tetragonal FeCoRhPt in I$\bar{4}$m2 was studied in DFT-r2SCAN, where its λ at the reflectance dip equals 700 nm and its reflectance at the dip minimum equals 59 %.
tetragonal PdAuZnAl in P4mm was studied in DFT-r2SCAN, where its λ at the reflectance dip equals 520 nm and its reflectance at the dip minimum equals 44 %.
Within r²SCAN+U, orthorhombic Cu$_3$NiO$_6$ in Cmmm is found to have a λ at the reflectance dip of 550 nm and a reflectance at the dip minimum of 41 %.
Within DFT-r2SCAN, orthorhombic Sc$_2$Zn in Cmcm is found to have a λ at the reflectance dip of 550 nm and a reflectance at the dip minimum of 48 %.
hexagonal Mg$_6$RhIn$_2$ in P$\bar{6}$2m was studied in DFT-r2SCAN, where its λ at the reflectance dip equals 490 nm and its reflectance at the dip minimum equals 67 %.
SmCd2 in P6/mmm was studied in DFT-r2SCAN, where its λ at the reflectance dip equals 500 nm and its reflectance at the dip minimum equals 43 %.
Within DFT-r2SCAN, hexagonal Sc$_6$NiSn$_2$ in P$\bar{6}$2m is found to have a λ at the reflectance dip of 620 nm and a reflectance at the dip minimum of 38 %.
rhombohedral Mg$_4$AuSn in R$\bar{3}$m was studied in DFT-r2SCAN, where its λ at the reflectance dip equals 520 nm and its reflectance at the dip minimum equals 30 %.
Within DFT-r2SCAN, tetragonal LaZrTaIr$_2$ in I$\bar{4}$m2 is found to have a λ at the reflectance dip of 420 nm and a reflectance at the dip minimum of 40 %.
cubic RaNbO$_3$ in Pm$\bar{3}$m was studied in DFT-r2SCAN, where its λ at the reflectance dip equals 540 nm and its reflectance at the dip minimum equals 0.0 %.
trigonal Zr$_3$C$_2$ in P$\bar{3}$m1 was studied in DFT-r2SCAN, where its λ at the reflectance dip equals 490 nm and its reflectance at the dip minimum equals 38 %.
CaNi2Ge in Pmmn was studied in DFT-r2SCAN, where its λ at the reflectance dip equals 500 nm and its reflectance at the dip minimum equals 45 %.
ScCuGa2 in Cmcm was studied in DFT-r2SCAN, where its λ at the reflectance dip equals 440 nm and its reflectance at the dip minimum equals 49 %.
Within r²SCAN+rVV10, rhombohedral La$_8$CSe$_4$S$_3$ in R$\bar{3}$m is found to have a λ at the reflectance dip of 550 nm and a reflectance at the dip minimum of 12 %.
Within DFT-r2SCAN, tetragonal CeGa$_2$Al$_2$ in I4/mmm is found to have a λ at the reflectance dip of 550 nm and a reflectance at the dip minimum of 55 %.
Within DFT-r2SCAN, Zr4Bi2Sb in I-42d is found to have a λ at the reflectance dip of 430 nm and a reflectance at the dip minimum of 40 %.
Y4PtPSe2 in P2/m was studied in DFT-r2SCAN, where its λ at the reflectance dip equals 650 nm and its reflectance at the dip minimum equals 18 %.
Within DFT-r2SCAN, Sr3Zn2Ge4 in C2/m is found to have a λ at the reflectance dip of 690 nm and a reflectance at the dip minimum of 40 %.
Within DFT-r2SCAN, tetragonal ScTaFeRu in P4mm is found to have a λ at the reflectance dip of 580 nm and a reflectance at the dip minimum of 50 %.
tetragonal La$_5$IrS$_4$ in I4/m was studied in r²SCAN+rVV10, where its λ at the reflectance dip equals 550 nm and its reflectance at the dip minimum equals 17 %.
hexagonal Ba$_2$Pd$_2$SbAs in P$\bar{6}$m2 was studied in r²SCAN+rVV10, where its λ at the reflectance dip equals 400 nm and its reflectance at the dip minimum equals 19 %.
Within DFT-r2SCAN, orthorhombic YNiGa$_3$ in Pnma is found to have a λ at the reflectance dip of 550 nm and a reflectance at the dip minimum of 50 %.
Within DFT-r2SCAN, Mg3Rh3Si8 in F-43m is found to have a λ at the reflectance dip of 520 nm and a reflectance at the dip minimum of 42 %.
tetragonal SrMgRhZn$_2$ in P4/mmm was studied in DFT-r2SCAN, where its λ at the reflectance dip equals 420 nm and its reflectance at the dip minimum equals 33 %.